At the r2SCAN level, YPd2Zn3 (P6/mmm) shows a volume-normalised absorption cross-section of a small spherical particle in water over 400–700 nm of 31 μm²/μm³ and a volume-normalised absorption cross-section of a small spherical particle in water over 700–1350 nm of 3.5 μm²/μm³.
According to r2SCAN, Na2UO4 (No. 65) has a stiffness coefficient c11 of 37.9 GPa, a stiffness coefficient c12 of 25.0 GPa, a stiffness coefficient c13 of 11.5 GPa, a stiffness coefficient c22 of 67.2 GPa, a stiffness coefficient c23 of 36.3 GPa and a stiffness coefficient c33 of 247 GPa.
At the r2SCAN+U level, KCo(HCO2)3 (No. 15) shows a valence band effective density of states Nv at 300 K of 5.6e+20 per cm³, a valence-band separation Ev1 − Ev2 within the VBM spin channel of 0.00 eV and a depth of the opposite-spin valence-band top below the VBM of 0.12 eV.
According to r2SCAN+rVV10, Cs2AgAmCl6 (Fm-3m) has a ΔEf of -2.08 eV per atom.
According to r2SCAN, Cs3Ag2ZnF9 (No. 123) has a mean Bader effective charge QB of Cs of 0.92 e, a mean Bader effective charge QB of Ag of 1.21 e, a mean Bader effective charge QB of Zn of 1.51 e and a mean Bader effective charge QB of F of -0.74 e.
At the r2SCAN+rVV10 level, C18H14N2O4Zn (C2/c) shows a stiffness coefficient c46 of 0.4 GPa.
According to HSE06, Ta2Ir2InSb (No. 122) has a calculated energy band gap of 1.40 eV.
According to r2SCAN, Sr3PdAu3 (No. 12) has a mean Bader effective charge QB of Sr of 1.39 e, a mean Bader effective charge QB of Pd of -0.77 e and a mean Bader effective charge QB of Au of -1.14 e.